Simulation summary

Formula, Symmetry, Case, Theory, Remark, Result
trigonal elemental sulfur, P3₂21, -, r2SCAN+rVV10, -, net moment 0.00 μB/atom
LaPtCuSn2, P21/m, -, linear response in r2SCAN, -, electron-phonon coupling λ in r2SCAN 0.47
Ir3Ge7-type trimolybdenum heptaantimonide, -, (100) slab, r²SCAN, -, surface energy 0.89 J/m2
rhombohedral Pd₄Li₃, R3̄, -, r2SCAN+rVV10, -, shear modulus 28 GPa; Young's modulus 78 GPa
tetragonal Zn₄CsAs₃, P4/mmm, (001) slab, r2SCAN+rVV10, may be polar, surface energy 0.74 J/m2
L12 Pt₃Sc, Pm3̄m, -, r²SCAN, -, shear modulus 98 GPa; Young's modulus 255 GPa
rhombohedral ScBiS₃, R3c, -, "derived from AMSET without the carriers' screening of phonons (r2SCAN's bands fitted to HSE06's, with spin-orbit coupling), and from the phonons' Boltzmann equation (r2SCAN+rVV10)", -, peak figure of merit with holes at 600 K for the lattice scaled from 300 K 0.292
orthorhombic In₂Cs₃Sb₂, Immm, -, r2SCAN+rVV10, -, net moment 0.00 μB/atom